H3PO4-mediated Mo–O bond scission in the MoO3 model cluster MoO2(OH)-OMoO2OH in water, 2 addl. explicit H2O, 1 M etchant, alt. path (not lowest found), ligand association at the metal first by LC-ωPBE-D3(BJ)/SMD//B3LYP-D4 (remark: this method missed its lab check; the metal has fewer neighbors than in many solids, so may react far more easily than its film; the metal may hold too few waters; ωB97M-V's barriers on metals are below measured ones; forms with a further bridge, which can be much lower, were left out) -> overall free-energy barrier ΔG‡ (25 °C, largest climb from the reactants or any earlier minimum) 50.1 kJ/mol
Ga–O bond cleavage in GaF2(H2O)-OGa(OH)2(H2O) (a cluster model of Ga2O3) by HF together with H3O⁺ in aqueous solution, 1 M pre-complexed etchant, +3 explicit H2O, new metal-ligand bond forms first by r2SCAN-D4/SMD//B3LYP-D4 (remark: this method missed its lab check; the metal has fewer neighbors than in many solids, so may react far more easily than its film; the metal may hold too few waters; ωB97M-V's barriers on metals are below measured ones; forms with a further bridge, which can be much lower, were left out) -> overall free-energy barrier ΔG‡ (25 °C, largest climb from the reactants or any earlier minimum) 45.9 kJ/mol, log₁₀(k_TST/s⁻¹) per bond (25 °C, [preassociated etchant] = 1 M) 4.8
aqueous Si–N bond cleavage by HF at a Si(OH)-NH corner site of the Si4(NH)6 cage model of silicon nitride (other corners H-terminated), extra explicit waters: 3, etchant: 1 M, mechanism: associative, path: alternative to the lowest found by ωB97M-V/C-PCM//B3LYP-D4 (remark: this method missed its lab check; ωB97M-V's Si-N barriers are far below those from measured etch rates) -> overall free-energy barrier ΔG‡ (25 °C, largest climb from the reactants or any earlier minimum) 32.5 kJ/mol
the aqueous cleavage of the Si-H bond of SiF3-H by water (helped by H3PO4), 3 further explicit waters, etchant at 1 mol/L, associative path by ωB97M-V/C-PCM//B3LYP-D4 (remark: this method missed its lab check) -> overall free-energy barrier ΔG‡ (25 °C, largest climb from the reactants or any earlier minimum) 70.9 kJ/mol, log10 of the reaction rate per bond in 1/s from the Eyring equation at 25 °C with 1 M etchant 0.4